Crystal	Symmetry	Theory	Result
NpSc<sub>2</sub>Na<sub>3</sub>S<sub>6</sub>	C2/m	HSE06	computed energy band gap 1.8 eV
C<sub>16</sub>H<sub>36</sub>I<sub>8</sub>N<sub>4</sub>O<sub>4</sub>Pb<sub>3</sub>	P-1	r2SCAN+rVV10	electron effective mass 5.90 m₀
SnEuCs<sub>2</sub>Cl<sub>6</sub>	Fm-3m	r2SCAN+rVV10 shifted to the HSE06 gap	long-wavelength refractive index 1.76; ion-clamped dielectric constant 3.11; n(589 nm) 1.83; V-number 9.9; energy at which direct absorption first reaches 1 per micrometre 2.86 eV; computed excess of the optical onset over the energy gap 0.03 eV
Rh<sub>4</sub>GeSb<sub>3</sub>	Pm	r2SCAN	imaginary part of the dielectric constant due to interband transitions at 0.5 eV 18; imaginary part of the dielectric constant due to interband transitions at 0.75 eV 15; imaginary part of the dielectric constant due to interband transitions at 1 eV 16; imaginary part of the dielectric constant due to interband transitions at 1.25 eV 18; imaginary part of the dielectric constant due to interband transitions at 1.5 eV 20; imaginary part of the dielectric constant due to interband transitions at 2 eV 23
RbThSe2F	P21/m	HSE06	computed E<sub>g</sub>^dir 3.39 eV; bandgap calculated with spin–orbit coupling (SOC) 3.30 eV; computed minimum direct band gap with spin-orbit coupling 3.30 eV
MnHf4N5	I4/m	r2SCAN	per-atom electron population of the occupied Mn(3d) states 5.4; occupied Mn 3d band centre relative to E<sub>F</sub> -3.38 eV; per-atom electron population of the occupied Hf(5d) states 2.3; occupied Hf 5d band centre relative to E<sub>F</sub> -4.91 eV; per-atom electron population of the occupied N(2p) states 4.2; occupied N 2p band centre relative to E<sub>F</sub> -5.59 eV
MnNbTaB<sub>4</sub>	Imm2	r2SCAN	reflectivity for light of wavelength 450 nm 48 %; reflectivity for light of wavelength 550 nm 52 %; reflectivity for light of wavelength 633 nm 54 %; reflectivity for light of wavelength 650 nm 55 %
PtCu<sub>4</sub>O<sub>5</sub>	P2/m	r2SCAN+U	D(E<sub>F</sub>) 0.30 per eV per atom
Ga<sub>9</sub>Rb<sub>2</sub>Cs	I-4m2	r2SCAN	electron effective mass 0.52 m₀
UTl<sub>6</sub>O<sub>6</sub>	R-3	r2SCAN shifted to the HSE06 gap	ordinary refractive index at 589 nm 2.67; refractive index for 589 nm light polarised parallel to the c-axis 2.60
Ca2FeNbO6	P21/c	r2SCAN+U	magnetization M 0.0 μB per atom
LiGeSe<sub>2</sub>	P-1	r2SCAN	elastic stiffness constant C<sub>45</sub> 1.5 GPa; elastic stiffness constant C<sub>46</sub> -3.7 GPa; elastic stiffness constant C<sub>56</sub> -0.1 GPa
KAu3In4	P4/mmm	r2SCAN	worst-axis ρ<sub>0λ</sub> 23.6 ×10⁻¹⁶ Ω m²
La3Rh	Cmcm	r2SCAN	log-log slope of magnetic moment versus volume 3.10; modulus of hydrostatic compression 26.8 GPa
C<sub>18</sub>H<sub>9</sub>Cl<sub>2</sub>N<sub>3</sub>O<sub>3</sub>	P-1	r2SCAN+rVV10	electron effective mass 41.00 m₀
MoScSr<sub>2</sub>O<sub>6</sub>	P-1	r2SCAN+U	mean Bader atomic volume of strontium 16.1 Å³; mean Bader atomic volume of scandium 8.1 Å³; mean Bader atomic volume of molybdenum 9.1 Å³; mean Bader atomic volume of oxygen 13.3 Å³